First-principles data

[PET-MAD scaled to r²SCAN, in a cluster expansion on structures that the potential relaxed and DFT didn't] chalcopyrite ZnSnP2, pair: Sn Zn: DFT-scaled disordering temperature from a machine-learning potential's cluster expansion = 1330 K, complete disordering temperature (MLIP-based cluster expansion, scaled to DFT) = 1410 K, antisite defect fraction x_AS(1000 K) from a DFT-scaled MLFF cluster expansion = 0.1 %, DFT-scaled ordering energy (ML potential cluster expansion) = 79 meV per atom